HSE06 on r²SCAN geometries gives an O atom (bonded to 1 Ga and 2 Zn at 1.79 to 1.93 Å) in InGaZnO$_{4}$ in the amorphous state (quenched, defect-free, sample ID 5) (remark: such values missed their lab check; a learned potential made the glass) a quadrupole coupling C_Q of ¹⁷O of 4.22 MHz.
HSE06 on r²SCAN geometries gives an O atom (bonded to 2 In and 1 Ga; 3.13 Å from the defect) at an O vacancy holding one H (charge +1; as H on metal; the missing O was bonded to 3 In; nearest metals In at 2.0 Å, In at 2.0 Å, In at 2.2 Å, Ga at 3.5 Å and Zn at 3.7 Å) in amorphous indium gallium zinc oxide with an atomic ratio of In:Ga:Zn = 3:1:2 (remark: such values missed their lab check; a learned potential made the glass) a quadrupole coupling C_Q of ¹⁷O of 5.42 MHz.
LAK on r²SCAN geometries predicts that an O atom (bonded to 3 In and 1 Zn; 2.14 Å from the defect) at an O vacancy (charge +2; the missing O was bonded to 3 In and 1 Zn; nearest metals In at 2.1 Å, In at 2.2 Å, Zn at 2.4 Å, In at 2.8 Å and Zn at 3.5 Å) in amorphous In-Ga-Zn oxide (In:Ga:Zn = 1:1:2) (remark: such values missed their lab check; a learned potential made the glass; includes a lasting rearrangement of the glass) has a quadrupole coupling C_Q of ¹⁷O of 1.26 MHz.
HSE06 on r²SCAN geometries gives an O atom (bonded to 3 Ga at 1.84 to 1.93 Å) in amorphous InGaO_x (In/Ga = 1/5) (quenched, defect-free, sample ID 2) (remark: such values missed their lab check; a learned potential made the glass) a quadrupole coupling C_Q of ¹⁷O of 6.23 MHz.
r²SCAN with semicore states predicts that an O atom (bonded to 2 In and 1 Zn at 1.93 to 2.11 Å) in amorphous In-Zn oxide (In:Zn = 1:1) (defect-free, quenched sample 3) (remark: such values missed their lab check; a learned potential made the glass) has a quadrupole coupling C_Q of ¹⁷O of 4.27 MHz.
r²SCAN with semicore states gives an O atom (bonded to 1 In and 3 Zn at 2.00 to 2.08 Å) in amorphous indium gallium zinc oxide with an atomic ratio of In:Ga:Zn = 4:2:3 (quenched, defect-free, sample ID 5) (remark: such values missed their lab check; a learned potential made the glass) a quadrupole coupling C_Q of ¹⁷O of -2.01 MHz.
r²SCAN with semicore states gives an O atom (bonded to 2 In and 1 Ga at 1.84 to 2.19 Å) in amorphous InGaO_x (In/Ga = 1/2) (quenched, defect-free, sample ID 2) (remark: such values missed their lab check; a learned potential made the glass) a quadrupole coupling C_Q of ¹⁷O of 4.90 MHz.
HSE06 on r²SCAN geometries gives an O atom (bonded to 3 In; 3.50 Å from the defect) at an O vacancy (charge 0; the missing O was bonded to 3 In and 1 Zn; nearest metals In at 1.8 Å, Zn at 2.4 Å, In at 2.6 Å, In at 2.7 Å and In at 3.0 Å) in amorphous InZnO_x (In/Zn = 5/1) (remark: such values missed their lab check; a learned potential made the glass; it may ionize in a larger cell) a quadrupole coupling C_Q of ¹⁷O of 4.00 MHz.
HSE06 on r²SCAN geometries gives an O atom (bonded to 2 In, 1 Ga and 1 Zn; 2.78 Å from the defect) at an O vacancy holding one H (charge -1; as H on metal; the missing O was bonded to 2 In and 2 Ga; nearest metals Ga at 1.8 Å, Ga at 2.2 Å, In at 2.3 Å, In at 2.3 Å and Ga at 3.4 Å) in amorphous indium gallium zinc oxide with an atomic ratio of In:Ga:Zn = 4:1:1 (remark: such values missed their lab check; a learned potential made the glass; the structure isn't a minimum in HSE06; it may ionize in a larger cell; metals trap two of the electrons, and in HSE06 such forms are almost never as stable as charge +1) a quadrupole coupling C_Q of ¹⁷O of -1.82 MHz.
LAK on r²SCAN geometries gives an O atom (bonded to 3 In and 1 Ga at 1.91 to 2.47 Å) in amorphous indium gallium zinc oxide with an atomic ratio of In:Ga:Zn = 10:1:1 (quenched, defect-free, sample ID 2) (remark: such values missed their lab check; a learned potential made the glass) a quadrupole coupling C_Q of ¹⁷O of 2.23 MHz.
LAK on r²SCAN geometries predicts that an O atom (bonded to 4 Zn at 1.91 to 2.01 Å) in amorphous InZnO_x (In/Zn = 1/2) (quenched, defect-free, sample ID 2) (remark: such values missed their lab check; a learned potential made the glass) has a quadrupole coupling C_Q of ¹⁷O of 1.79 MHz.
HSE06 on r²SCAN geometries gives an O atom (bonded to 2 In and 1 Zn; 3.21 Å from the defect) at an O vacancy holding one H (charge +1; as H on metal; the missing O was bonded to 1 In and 2 Zn; nearest metals Zn at 1.8 Å, In at 2.0 Å, Zn at 3.0 Å, Zn at 3.1 Å and Ga at 3.1 Å) in amorphous indium gallium zinc oxide with an atomic ratio of In:Ga:Zn = 1:1:4 (remark: such values missed their lab check; a learned potential made the glass) a quadrupole coupling C_Q of ¹⁷O of 6.54 MHz.